Calculated properties

At the GGA-PBE level, the (11-20) surface of GaCuPtAs in P3m1 (5.7 Å film) (remark: doubtful: it includes the strain energy of another functional's geometry) shows a γ_surf of 0.88 J/m2. At the PET-OMat-S (machine-learned potential) level, the (11-20) surface of CdZnSeTe in P3m1 (8.7 Å film) shows a γ_surf of 0.08 J/m2. At the PET-OMat-S (machine-learned potential) level, the (001) surface of Co2SbAsS2 in P2_1 (17.2 Å film) shows a γ_surf of 0.77 J/m2. At the GGA-PBEsol level, the (110) surface of titanium in Fm-3m (10.0 Å film) shows a γ_surf of 2.09 J/m2. In the lab, Ti (phase not stated) shows a mean surface energy of 1.69 J/m² (at the melting point). At the GGA-PBEsol level, the (110) surface of zinc-blende cadmium telluride (6.9 Å film) shows a γ_surf of 0.30 J/m2. According to RPBE+D3, the (101) surface of InKTe2 in I4/mcm (5.7 Å film) (remark: doubtful: it includes the strain energy of another functional's geometry) has a γ_surf of 0.28 J/m2. According to PET-OMat-S (machine-learned potential), the (110) surface of CaBa in Pm-3m (19.6 Å film) has a γ_surf of 0.24 J/m2. According to PET-MAD-S 1.6 (machine-learned potential), the (100) surface of SnCuAg2 in Pmn2_1 (4.6 Å film) has a γ_surf of 0.76 J/m2. At the SevenNet-0 (machine-learned potential) level, the (110) surface of SnTiSe4 in Imma (7.8 Å film) shows a γ_surf of 0.17 J/m2. According to PBEsol+D3, the (010) surface of Ga5P2As3 in Cm (7.9 Å film) (remark: doubtful: it includes the strain energy of another functional's geometry) has a γ_surf of 0.91 J/m2. According to rigid-ion Morse (force field), the (001) surface of scandium aluminate in C2/m (19.2 Å film) has a γ_surf of 1.34 J/m2. According to r²SCAN, the (10-10) surface of vanadium aluminum carbide MAX phase in P6_3/mmc (10.0 Å film) has a γ_surf of 3.28 J/m2. At the GGA-PBEsol level, the (100) surface of Te2Se in C2 (14.4 Å film) shows a γ_surf of 0.22 J/m2. According to PET-MAD-S 1.6 (machine-learned potential), the (10-10) surface of wurtzite zinc sulfide (13.1 Å film) has a γ_surf of 0.50 J/m2. According to CHGNet 0.3.0 (machine-learned potential), the (001) surface of Hf2S3O in P21 (13.1 Å film) has a γ_surf of 0.57 J/m2. At the GGA-PBE level, the (11-20) surface of Sn2SeTe in R-3m (8.7 Å film) (remark: doubtful: it includes the strain energy of another functional's geometry) shows a γ_surf of 0.19 J/m2. According to PET-OMAD-S+D3(BJ) (machine-learned potential), the (010) surface of monoclinic ZrO2 in P21/c (7.9 Å film) has a γ_surf of 3.02 J/m2. Experimentally, ZrO2 (monoclinic, P21/c) has a mean surface energy of 1.9 J/m² (surface enthalpy, derived from experimental data). At the PET-OMat-S (machine-learned potential) level, the (110) surface of NiAl in P213 (9.8 Å film) shows a γ_surf of 2.09 J/m2. According to GGA-PBE, the (001) surface of CrB-type NiZr (10.2 Å film) has a γ_surf of 1.85 J/m2. According to MACE-MPA-0 (machine-learned potential), the (11-20) surface of ZrTi2NbN4 in R3m (6.1 Å film) has a γ_surf of 2.19 J/m2. At the GGA-PBEsol level, the (010) surface of ZrTiS4 in P21/m (5.5 Å film) shows a γ_surf of 0.87 J/m2. According to GGA-PBE, the (110) surface of Li2ScAg2 in C2/m (10.4 Å film) (remark: doubtful: it includes the strain energy of another functional's geometry) has a γ_surf of 0.89 J/m2. According to GGA-PBE, the (001) surface of TaSi2 in I4/mmm (8.2 Å film) has a γ_surf of 1.90 J/m2. According to Stillinger-Weber (force field), the (010) surface of Zn3S2Se in Cc (11.4 Å film) has a γ_surf of 1.07 J/m2. According to GGA-PBEsol, the (010) surface of Zn5S2Se2Te in Imm2 (8.0 Å film) has a γ_surf of 0.39 J/m2. According to GGA-PBE, the (111) surface of L12 Pt3Pd (11.4 Å film) has a γ_surf of 1.51 J/m2. At the GGA-PBE level, the (11-20) surface of Zn2HgCd2S5 in R3m (4.1 Å film) shows a γ_surf of 0.21 J/m2. At the PBEsol+D3(BJ) level, the (11-20) surface of rubidium hexafluoroarsenate in R-3 (7.6 Å film) (remark: doubtful: it includes the strain energy of another functional's geometry) shows a γ_surf of 0.19 J/m2. At the GGA-PBE level, the (100) surface of CaBe2Ge2 in P4/nmm (4.0 Å film) shows a γ_surf of 0.88 J/m2. According to r²SCAN, the (10-10) surface of Ni2HfSb in P6_3/mmc (3.6 Å film) has a γ_surf of 2.33 J/m2. At the GGA-PBEsol level, the (010) surface of CoTiSi in Pnma (3.7 Å film) shows a γ_surf of 2.58 J/m2. At the SevenNet-l3i5 (machine-learned potential) level, the (100) surface of ReCoB in Pnma (8.3 Å film) shows a γ_surf of 3.27 J/m2.